Within HSE06, W on the Hf site adjacent to Lu on the Hf site in monoclinic HfO2 (most stable configuration of each charge state) (remark: not checked against measurements) is found to have a relaxation volume (charge state +1, electron reservoir at the VBM) of -0.5 Å^3, a relaxation volume for q = +1, E_F at the CBM of -0.4 Å^3, a linear strain dependence of the formation energy under in-plane biaxial tension on (001), defect charge +1, Fermi level pinned at the valence band edge of 35 meV/% and a linear coefficient of E_f(ε) for uniaxial stress in the [100] direction, ε > 0 in tension, charge state +1, ε_F at the VBM of 33 meV/%.
Random substitution of ruthenium by zirconium in Ru (space group P63/mmc) (c = 3.1/100 per lattice site) was studied in r2SCAN on PBEsol geometries, where its g(E_F), electronic density of states per atom at the Fermi level equals 0.76 states/(eV atom).